With PBE0-D3(BJ)/SMD//B3LYP-D4, we obtain for the aqueous cleavage of the Si-Sb bond of SiH2(OH)-SbH2 (a cluster model of antimony-doped silicon) by water (direct pathway with no adduct intermediate, in pure water, 3 extra water molecules treated explicitly) (remark: this method missed its lab check) an effective activation Gibbs energy at 25 °C (maximum rise above the lowest preceding minimum, reactants included) of 60.4 kJ/mol and a log10 of the per-bond transition state theory rate in s⁻¹ at 25 °C in pure H2O of 2.2. Calculations on the reaction TiF4* + Al* → TiF3* + AlF* on Al-terminated Al3Ti(110) with RPBE//rev-vdW-DF2 (remark: the saddle is only one stage's, and another may be higher; DFT didn't follow the whole path) yield an activation energy relative to the separately adsorbed reactants of 0.87 eV. Calculations on a Ru dopant on a Sc site in Al3Sc (space group Pm-3m, No. 221) with LAK + defect scattering theory (remark: not checked against measurements) yield a dilute-limit defect resistivity per at.% of 30.5 μΩ cm per at.%. Calculations on a Cu dopant on a Be site in wurtzite BeO with r2SCAN meta-GGA yield a r_min(Cu–O), charge state q = -3 of 1.97 angstrom and an off-centre displacement of the Cu atom at charge -3 of 0.17 angstrom. With unimolecular rate theory on r2SCAN-D4//PBE0-D3(BJ), we obtain for gaseous CH3C(O)CHCCH2 (10 Pa in 100 Pa of N2) (remark: the same calculation in ωB97M-V missed its lab check on main-group rates; faster routes may be missing) a lg(k_upper / s⁻¹) at 100 °C, one-step unimolecular decomposition, sum over channels of -22.5, a lg(k_upper / s⁻¹) at 200 °C, one-step unimolecular decomposition, sum over channels of -13.6, a lg(k_upper / s⁻¹) at 300 °C, one-step unimolecular decomposition, sum over channels of -7.8, a lg(k_upper / s⁻¹) at 400 °C, one-step unimolecular decomposition, sum over channels of -3.8 and a conservative (lower-bound) decomposition temperature, total one-step unimolecular rate of 0.01 s⁻¹ of 460 °C. Calculations on N2 adsorbed on hydroxylated monoclinic ZrO2(-111), with 4.5 bridging OH per nm² (coverage 0.75 per nm², intact) with RPBE-D3//r2SCAN+rVV10 (remark: not checked against measurements) yield an adsorption energy, defined as E(adsorbate/surface) − E(surface) − E(free adsorbate) of -0.20 eV. With transition-state theory on ωB97M-V//PBE0-D3(BJ), we obtain for the gas-phase reaction Ta(NMe2)5 + HF → TaF(NMe2)4 + HNMe2 (remark: not checked against measurements; the reactants first form a complex; the barrier from the reactants' complex may be much higher) a decadic logarithm of the rate per molecule (s⁻¹) at T = 200 °C with 100 Pa of the co-reactant of 6.7, a decadic logarithm of the rate per molecule (s⁻¹) at T = 300 °C with 100 Pa of the co-reactant of 6.0 and a decadic logarithm of the rate per molecule (s⁻¹) at T = 400 °C with 100 Pa of the co-reactant of 5.5. With DFT (PBEsol), we obtain for a two-dimensional GeS monolayer with the SnS-type lattice (armchair strain: +2%, zigzag axis: fixed, ions relaxed, initial structure: polar) (remark: not checked against measurements) a valence band edge referenced to the upper vacuum level of -4.739 eV and an E_CBM − E_vac (top side) of -3.396 eV. With DFT (PBEsol), we obtain for Pca2₁ Hf0.75Zr0.25O2 (no applied stress, one quasirandom Hf24Zr8O64 supercell, single-domain homogeneous reversal by way of the T phase (P4_2/nmc)) (remark: the same calculation in r2SCAN+rVV10 missed its lab check; real films switch at far lower fields) a theoretical intrinsic coercivity from the steepest slope of the polarization-reversal path, forward of 16.4 MV/cm and an intrinsic coercive field from the maximum slope of the switching path, backward of 16.1 MV/cm. Calculations on the reaction O-H* + HfCp(NMe2)3 → O-Hf(C5H5)(NMe2)2* + HNMe2 (HfCp(NMe2)3 = (cyclopentadienyl)tris(dimethylamido)hafnium) at a full inhibitor layer of bis(dimethylamino)dimethylsilane (bound by SiMe2(NMe2)2 + H* → SiC4H12N* + C2H7N; 2.1 per nm²), less one molecule per cell, on amorphous SiO2 with 4.1 OH/nm² (1.45 nm² periodic slab, gas held at 10 Pa) with transition-state theory on ωB97M-V//r2SCAN+rVV10 (remark: not checked against measurements; one patch of a glass that a learned potential made; the reference layer relaxed to a lower form; the slab has a lower form; with estimated vibrations) yield a base-10 logarithm of the per-site net rate in s⁻¹ at 150 °C, assuming no competing reactions of 4.1, a base-10 logarithm of the per-site net rate in s⁻¹ at 250 °C, assuming no competing reactions of 4.0 and a base-10 logarithm of the per-site net rate in s⁻¹ at 350 °C, assuming no competing reactions of 3.3. Calculations on the reaction [C4H9S]* + Hf(NMe2)4 → NMe2* + [C4H9S]Hf(NMe2)3 (Hf(NMe2)4 = tetrakis(dimethylamido)hafnium) at a full inhibitor layer of butanethiol (bound by BuSH → C4H9S* + ½ H2; 6.1 per nm²), less one molecule per cell, on bare Cu(111) (1.48 nm² cell) with r2SCAN+rVV10 (remark: not checked against measurements; a surface atom is drawn up, over an unknown barrier; an inhibitor lifts off the surface, over an unknown barrier; from a constrained structure, not a true saddle) yield a ΔETS (vs. separated reactants) of 2.81 eV and an activation barrier relative to the adsorbed state of 3.51 eV. With r2SCAN+rVV10, we obtain for a full inhibitor layer of octylphosphonic acid (bound by OctPO3H2 → PC8H18O3* + ½ H2) on bare Mo(110) (1.54 nm² cell, 5.9 molecules per nm²) a mean interatomic distance of the O-Mo bonds to the surface of 2.26 angstrom, a mean net Bader charge of the largest adsorbed fragment per molecule of -0.73 e and a change in cell dipole moment relative to the uninhibited surface, positive with the positive end outward of 1.84 e Å. With r2SCAN+rVV10, we obtain for pyridine adsorbed on a free monolayer of MoS2, with one top S in 16 missing (coverage 0.72 per nm², intact) (remark: not checked against measurements) an adsorption energy, defined as E(adsorbate/surface) − E(surface) − E(free adsorbate) of -0.47 eV. Calculations on wurtzite AlN with Be on 16.7% of the cation sites and Ge on 16.7% of the cation sites (stress-free, one quasi-random Al32Be8Ge8N48 cell) with r2SCAN+rVV10 (remark: not checked against measurements) yield a lattice constant a of 3.066 angstrom and a c lattice parameter of 4.935 angstrom. Measurements on AlSb (F-43m) find a thermal conductivity of 0.57 W/(cm K) (300 K, lattice part). With HSE06 (partly with r2SCAN force constants) + Boltzmann transport (3- and 4-phonon and isotope scattering), we obtain for AlSb (space group F-43m, No. 216) (remark: only informally compared with measurements) a lattice contribution to the thermal conductivity at 200 K of 113 W m-1 K-1, a lattice contribution to the thermal conductivity at 300 K of 68.6 W m-1 K-1, a lattice contribution to the thermal conductivity at 400 K of 47.5 W m-1 K-1 and a lattice contribution to the thermal conductivity at 600 K of 27.8 W m-1 K-1. With PBEsol + transition-state theory with r2SCAN vibrations, we obtain for the Al vacancy on Al-terminated θ-CuAl2(211) (bulk-terminated, minimum-surface-energy termination) (remark: the same calculation in r2SCAN missed its lab check on pure metals' adatoms; this ideal face wouldn't be stable in equilibrium) a log10 of the defect diffusion coefficient along [-111] in cm²/s at 300 °C of -5.6, a decimal logarithm of the thickness-weighted surface mass diffusivity δD in cm³/s at 100 °C, [-111] direction, in the stoichiometric crystal of -21.5, a decimal logarithm of the thickness-weighted surface mass diffusivity δD in cm³/s at 300 °C, [-111] direction, in the stoichiometric crystal of -17.3 and a decimal logarithm of the thickness-weighted surface mass diffusivity δD in cm³/s at 400 °C, [-111] direction, in the stoichiometric crystal of -16.1. Calculations on a C vacancy in a stack of monoclinic HfO2(001) between TaC(001) electrodes (N = 7.5×10¹³ cm⁻², inside the electrode at 4.4 Å from interface 1, first shell of 6 Ta) with LAK (remark: one site in one model; only its sign was checked against measurements) yield a change in n-type Schottky barrier height, ΔSBH_n (positive with rising EWF) of -0.01 eV. With r2SCAN with semicore states, we obtain for an O atom (bonded to 1 In and 3 Zn at 1.98 to 2.14 Å) in a-InZnO (In:Zn = 1:3) (defect-free, melt-quenched sample 4) (remark: such values missed their lab check; a learned potential made the glass) a ¹⁷O QCC (C_Q) of -2.41 MHz. Calculations on the reaction O-H* + Si(nPr)(OMe)3 → O-Si(nPr)(OMe)2* + MeOH (Si(nPr)(OMe)3 = trimethoxy(propyl)silane) on model native oxide of Cu: Cu2O(100), bridging OH coverage 5.6 per nm² (A = 1.43 nm² per cell) with r2SCAN+rVV10 (remark: not checked against measurements) yield a reaction energy with the products still adsorbed, referenced to the separated reactants of -1.45 eV, an E(separated products) − E(separated reactants) of -0.81 eV and a ΔE_des (gaseous product) of 0.64 eV. Calculations on the gas-phase reaction Ni(tmeda)Cl2 → Ni(CH3N(CH2)CH2CH2N(CH3)CH3)Cl + HCl (tmeda: tetramethylethylenediamine) with RPBE//PBE0-D3(BJ) (remark: the same calculation in ωB97M-V missed its lab check on main-group barriers; the saddle lies below the separated products; a bond opens before this saddle, over an unknown barrier) yield a single-step activation enthalpy at 298 K of 153.0 kJ/mol. Calculations on CH3C(CH2)NH2 on Ni/Si-terminated NiSi(111) with r2SCAN+rVV10//rev-vdW-DF2 (remark: the same calculation in rev-vdW-DF2 missed its lab check) yield an energy of adsorption (negative = exothermic) of -2.68 eV and a formation energy (gas-phase references: CH4, NH3, H2) of 0.96 eV. With DFT-LDA, we obtain for Al0.75Sc0.25N in the flat-layer P6_3/mmc-type hexagonal structure (planarity imposed), cation sites 6.25% occupied by Ge and 2.08% vacant for charge neutrality (unstressed, disorder represented by a single Al32Sc12Ge3N48 quasirandom cell) (remark: the same calculation in HSE06 missed its lab check) a calculated band gap Eg (counting any defect levels) of 1.92 eV. Calculations on Ge–Si bond oxidation by peracetic acid in water (GeH(SiH3)(OH)–SiH3 cluster model of SiGe) (3 additional explicit water molecules, 1 M etchant, stepwise oxidation) with PBE0-D3(BJ)/SMD//B3LYP-D4 (remark: this method missed its lab check) yield a ΔG(separated reactants → reactant complex) at 25 °C of 16.1 kJ/mol, a relative Gibbs energy of TS1 (Si-O formation, 25 °C, separated reactants taken as zero) of 72.5 kJ/mol, a free energy of the intermediate before bond cleavage with respect to the isolated reactants at 25 °C of 55.2 kJ/mol, a Gibbs energy of the second transition state relative to the separated reactants (Ge-O forms, Ge-Si breaks, O-O breaks and 2 H transfers, 25 °C) of 63.3 kJ/mol and a ΔG of the product complex vs. separated reactants (25 °C) of -413.7 kJ/mol. Calculations on an In atom (bonded to 5 O; 2.92 Å from the defect) at an O vacancy (charge +2; the missing O was bonded to 3 In; nearest metals In at 2.1 Å, In at 2.3 Å, In at 2.5 Å, In at 2.9 Å and In at 3.4 Å) in non-crystalline In–Ga–Zn oxide with [In]:[Ga]:[Zn] = 10:1:1 with LAK on r2SCAN geometries (remark: such values missed their lab check, which had only other elements; a learned potential made the glass) yield a quadrupole coupling constant C_Q of ¹¹⁵In of 252 MHz. With HISS, we obtain for a Ta interstitial in monoclinic HfO2 (space group P2_1/c, No. 14) (net magnetization 0 μB (q = +1), 1 μB (q = 0)) (remark: a lower electronic state was found; the host also self-traps holes; such values missed their lab check) a PL FWHM (0 K, hole capture, initial charge 0) of 0.38 eV. With r2SCAN meta-GGA, we obtain for the H–S complex (H(i)–S(N)) in hexagonal GaN (charge 0, Cs symmetry, atom: the defect's H, with 3 Ga as neighbours) a largest eigenvalue of the on-site force-constant matrix (all other atoms held fixed) of 13.0 eV/Å², an on-site force constant along the intermediate principal axis (all other atoms fixed) of 6.63 eV/Å², a smallest eigenvalue of the on-site force-constant matrix with all other atoms held fixed of 5.24 eV/Å² and a harmonic ZPE(H) − ZPE(D) of 79 meV. Calculations on N trapped at a vacancy of Ru in RuAl (space group Pm-3m) (N next to 2 Al and 3 Ru, including the vacancy's formation, N taken from N2 gas, removed Ru referred to the pure element) with RPBE on rescaled r2SCAN geometries (remark: not checked against measurements) yield a solution energy E_sol excluding zero-point energy of 2.27 eV and a ZPE-corrected solution energy (ZPE from r2SCAN) of 2.31 eV. With rev-vdW-DF2, we obtain for the reaction CH2N* → HCN* + H* on Si-terminated C49-TiSi2(021) (axes a < c < b) (remark: not checked against measurements) a surface reaction energy ΔE, each adsorbate in its own cell of 0.21 eV. Calculations on the gas-phase dissociative ionization e⁻ + Sb(OMe)2 → Sb(OMe)⁺ + OCH3 + 2 e⁻ with CCSD(T)//ωB97X-D3(BJ) (remark: not checked against measurements) yield a thermodynamic threshold (T = 0 K) of 10.61 eV. Calculations on a pair of neutral C and Cr atoms in vacuum (most stable electronic state found within the spin-unrestricted approach) with scalar-relativistic r2SCAN yield a ⟨S^2⟩ at 1.4 Å separation of 2.33. Calculations on an H atom (of a hydroxyl; nearest O at 0.977 and 2.22 Å; its O has In at 2.23 Å (which has 5 O), In at 2.31 Å (6 O), In at 2.34 Å (3 O)) at interstitial H (charge -1; as a hydroxyl; nearest metals In at 2.5 Å, In at 2.5 Å, In at 2.6 Å, Zn at 2.9 Å and Ga at 3.1 Å) in glassy InGaZnO4 with r2SCAN meta-GGA (remark: such values missed their lab check, which had only other elements; a learned potential made the glass; metals trap two of the electrons, and in HSE06 such forms are almost never as stable as charge +1; includes a lasting rearrangement of the glass) yield a nuclear quadrupole coupling constant C_Q of ²H of 0.265 MHz and an EFG asymmetry parameter η of 0.01. Calculations on the reaction Si-C + H2O → Si-OH + H-C of one molecule with one Si-C bond in hydrogenated amorphous silicon carbon nitride (SiCN:H) with 39 at.% H (model composition Si36N22C28H54) (at one 1.85 Å bond picked as typical, with the attacked Si bonded to 1 H, 1 N and 2 C, and the leaving C to 1 H and 3 Si at angles of 106°, 110° and 116° to the bond, with the molecule beside it, before it reacts) with r2SCAN+rVV10 (remark: the glass is a bond-switching model) yield a Bader atomic charge Q of the attacked silicon centre of 2.83 e, a QTAIM charge of the leaving C atom of -2.11 e, a partial charge (Bader) on the molecule's O of -1.26 e and a Bader charge of the transferred hydrogen of 0.61 e.